Task: estimate the r2SCAN+rVV10 result for the etch step (*Ge)GeH3 + H2O(g) → *GeH + GeH3(OH)(g) (H2O breaking the last Ge-Ge back bond) on Ge(111), with one H on each top Ge atom (1.25 nm² cell).
Answer: newly formed Ge–H bond distance in the product state 1.54 angstrom